monoclinic BaCaZrPbO6 in Cm, 1/1 SL / r²SCAN+rVV10 / theoretical bandgap energy: 2.65 eV
tetragonal CoRuCuAl2 in P4mm, 1/1 SL / mTASK / theoretical bandgap energy: 0.00 eV
monoclinic MgZnPN3 in Cm, 1/1 SL / N12 / theoretical bandgap energy: 3.02 eV
MnNiSeS in P-4m2, 4 + 4 superlattice / rev-vdW-DF2 / theoretical bandgap energy: 0.00 eV